First-principles data

crystal & space group & system & method & remark & result \\
\hline
SrIr & Cmcm & (001) surface, ending in SrIr over SrIr & r2SCAN meta-GGA & - & work function Φ 2.89 eV \\
trigonal Bi2SbTe3 & P-3m1 & (0001) surface, Te-terminated, with Bi, Te, Bi, Te and Sb beneath & r²SCAN+rVV10 & - & change in distance of the outermost Te atoms from the slab midplane on relaxation 0.00 Å \\
tetragonal molybdenum dioxide & - & - & r²SCAN+U & - & saturation magnetisation μ_0M_s 0.67 T; spin polarization ratio at the Fermi level 100 % \\
monoclinic Mg3ZnO4 & Cm & O(i) & r²SCAN with HSE06 band edges & - & (+/0) defect level above the top of the valence band 0.89 eV; (+/0) defect level below the bottom of the conduction band 3.43 eV; (0/-) defect level above the top of the valence band 2.94 eV; (0/-) defect level below the bottom of the conduction band 1.38 eV; (-/2-) defect level above the top of the valence band 3.14 eV; (-/2-) defect level below the bottom of the conduction band 1.18 eV \\
monoclinic Cu2ZrTe2S & C2/m & (40-1) surface, Te-terminated, with a half layer of Cu and Te beneath, from the bulk band edges & r2SCAN meta-GGA & - & VBM depth below vacuum 4.54 eV \\
orthorhombic Ta5B6 & Cmmm & dilute N(B) & r2SCAN meta-GGA & with a chemical potential of -0.49 eV for the replaced atom & solution enthalpy referenced to the pure solute element 1.21 eV \\
monoclinic Ba4RhAu & C2/c & - & r²SCAN+rVV10 & - & DOS at EF with SOC 0.54 per eV per atom \\
2H-tungsten diselenide & - & nearest-neighbor H(i)–N(Se) pair & HSE06 hybrid DFT & - & Eb (Fermi level at the valence band maximum, energy cost of separating the pair) 1.91 eV; Eb (Fermi level in the middle of the gap, energy cost of separating the pair) 2.26 eV; Eb (Fermi level at the conduction band minimum, energy cost of separating the pair) 1.99 eV; Eb (neutral defects, energy cost of separating the pair) 3.08 eV \\
pyrite platinum pernitride & - & (100) surface, N-terminated, with Pt beneath & r2SCAN meta-GGA & - & surface energy 2.42 J/m2 \\
V7O13 & P-1 & (001) surface, ending in half a plane of O over O and V2O & r2SCAN meta-GGA & - & work function Φ 5.44 eV \\
clinoenstatite (magnesium metasilicate) & - & H(i) & DD-RSH-CAM & - & (+/-) defect level above the top of the valence band 6.53 eV; (+/-) defect level below the bottom of the conduction band 2.79 eV \\
anhydrite (calcium sulfate) & Cmcm & C(O), crystallographic site 8f, atomic coordinates (0, 0.2, 0.58) & DD-RSH-CAM & - & (-/2-) defect level above the top of the valence band 7.68 eV; (-/2-) defect level below the bottom of the conduction band 3.15 eV \\